Calculated properties

Within DFT-r2SCAN, IrPd12Pt3 in P4/mmm is found to have a ρλ product along the least favorable axis of 9.31 ×10⁻¹⁶ Ω m² and a spin polarization P of the electric current of -9 %.
Within r²SCAN+rVV10, Ce$_3$TiSb$_5$ in P6$_3$/mcm, No. 193 is found to have a ρλ product along the least favorable axis of 54.6 ×10⁻¹⁶ Ω m² and a spin polarization P of the electric current of -20 %.
Sc$_6$SnSe$_5$ in C2/m, No. 12 was studied in DFT-r2SCAN, where its ρλ product along the least favorable axis equals 17.5 ×10⁻¹⁶ Ω m².
Within DFT-r2SCAN, Zr4W2C3P3 in C2/c is found to have a ρλ product along the least favorable axis of 32.1 ×10⁻¹⁶ Ω m².
ThCo2P2 in P4/nmm was studied in DFT-r2SCAN, where its ρλ product along the least favorable axis equals 135 ×10⁻¹⁶ Ω m².
Ba$_3$Pd$_4$Sn$_2$ in C2/m, No. 12 was studied in DFT-r2SCAN, where its ρλ product along the least favorable axis equals 114 ×10⁻¹⁶ Ω m².
NiFe$_2$(PO$_4$)$_3$ in R$\bar{3}$c, No. 167 was studied in r²SCAN+U, where its ρλ product along the least favorable axis equals 62.9 ×10⁻¹⁶ Ω m² and its spin polarization P of the electric current equals 10 %.
Within DFT-r2SCAN, Sr2Pt4Sn3As in P-4m2 is found to have a ρλ product along the least favorable axis of 79.5 ×10⁻¹⁶ Ω m².
Within DFT-r2SCAN, Hf$_4$AlC$_2$ in Cmcm, No. 63 is found to have a ρλ product along the least favorable axis of 26.6 ×10⁻¹⁶ Ω m².
La$_2$Ni$_4$In$_3$ in Cmce, No. 64 was studied in DFT-r2SCAN, where its ρλ product along the least favorable axis equals 33.5 ×10⁻¹⁶ Ω m².
AgAu in Pmmn was studied in DFT-r2SCAN, where its ρλ product along the least favorable axis equals 10.7 ×10⁻¹⁶ Ω m².
Within DFT-r2SCAN, HfNi$_9$Si$_2$ in P4/mmm, No. 123 is found to have a ρλ product along the least favorable axis of 27.5 ×10⁻¹⁶ Ω m².